First-principles data

metal-ferroelectric-metal stack of (111)-oriented Pca2_1 HfO2 and Cu(111) electrodes at zero bias, sharp-interface monodomain model, 6 cation planes, fcc Cu strained to the film's in-plane cell, cubic fluorite reference for P by PBEsol with a finer k-mesh on r2SCAN+rVV10 geometries (remark: the same calculation in r2SCAN+rVV10 missed its lab check; the electrode is strained by up to 6.2%; an electrode reconstructed; includes any change in the interface's bonding) -> ferroelectric modulation of the electron barrier height (polarisation away from minus towards the electrode) 0.17 eV
zero-bias MIM junction of FE Hf0.5Zr0.5O2(001) (Pca2_1) with Mo(110) on both sides, 8 cation planes thick, ordered alloy, bcc Mo strained to fit the film, abrupt single-domain model, polarization counted from cubic fluorite, with 1/2 O added for each outermost cation at its top interface, at the bottom electrode by RPBE on r2SCAN+rVV10 geometries (remark: the same calculation in r2SCAN+rVV10 missed its lab check; includes any change in the interface's bonding) -> ferroelectric modulation of the electron barrier height (polarisation away from minus towards the electrode) 0.19 eV
FE PbZr0.5Ti0.5O3 (tetragonal, P4mm, (001) orientation) between the O-terminated (101) faces of two RuO2 electrodes shorted together, 11 cation planes thick, ending in PbO, ordered alloy, rutile RuO2 strained to fit the film, single domain by spin-polarized r2SCAN+rVV10 on geometries relaxed without spin (remark: the same calculation in r2SCAN+rVV10 missed its lab check; the electrode is strained by up to 5.5%; an interface reacted; includes any change in the interface's bonding) -> ferroelectric modulation of the electron barrier height (polarisation away from minus towards the electrode) 0.86 eV
short-circuited TiC(111)/wz-GaN(0001)/TiC(111) heterostructure with each electrode terminated by its C plane, t = 8 cation layers, B1 TiC strain-matched to the film, single-domain state by RPBE on r2SCAN+rVV10 geometries (remark: the same calculation in r2SCAN+rVV10 missed its lab check; an interface reacted; a band edge is near the Fermi level in r2SCAN+rVV10, so carriers may spill into the film; includes any change in the interface's bonding) -> ferroelectric modulation of the electron barrier height (polarisation away from minus towards the electrode) -1.52 eV
zero-bias junction of FE ZrO2(001) (Pca2_1) with W-terminated WN(0001) on both sides, 8 cation layers, mismatch taken up by straining the NiAs-type WN, abrupt interfaces, no domain walls, P = 0 taken at cubic fluorite by PBEsol on r2SCAN+rVV10 geometries (remark: the same calculation in r2SCAN+rVV10 missed its lab check; the electrode is strained by up to 6.8%; includes any change in the interface's bonding) -> ferroelectric modulation of the electron barrier height (polarisation away from minus towards the electrode) 0.03 eV
CoSi2(110)/Pca2_1-Hf0.5Zr0.5O2(001)/CoSi2(110) heterostructure under short-circuit boundary conditions, ordered alloy slab spanning 8 cation planes, fluorite-phase CoSi2 constrained to the film's in-plane lattice, one domain, abrupt interfaces, polarization defined against cubic fluorite by PBEsol on r2SCAN+rVV10 geometries (remark: the same calculation in r2SCAN+rVV10 missed its lab check; includes any change in the interface's bonding) -> ferroelectric modulation of the electron barrier height (polarisation away from minus towards the electrode) -0.09 eV
zero-bias junction of FE Hf0.5Zr0.5O2(001) (Pca2_1) with Ti-terminated TiN(111) on both sides, 8 cation planes thick, ordered alloy, rock-salt TiN strained to fit the film, abrupt single-domain model, polarization counted from cubic fluorite, with 1 O removed for each outermost cation at its top interface, at the bottom electrode by r2SCAN+rVV10 (remark: this method missed its lab check; a band edge is near the Fermi level in r2SCAN+rVV10, so carriers may spill into the film; includes any change in the interface's bonding) -> ferroelectric modulation of the electron barrier height (polarisation away from minus towards the electrode) 0.31 eV, thick-film-scaled change in the interfacial barrier EC − EF on ferroelectric switching (P away from minus toward the electrode) 0.37 eV, effective screening length 0.030 Å
short-circuited NbN(111)/wz-Al0.75Y0.25N(0001)/NbN(111) heterostructure with each electrode terminated by its Nb plane, 8-cation-plane alloy slab with ordered zigzag chains of the minor cation, NbN in the NaCl structure epitaxially strained to the slab, atomically abrupt contacts, no domain walls by LDA on r2SCAN+rVV10 geometries (remark: the same calculation in r2SCAN+rVV10 missed its lab check; the electrode is strained by up to 7.4%; an electrode reconstructed; includes any change in the interface's bonding) -> ferroelectric modulation of the electron barrier height (polarisation away from minus towards the electrode) -0.27 eV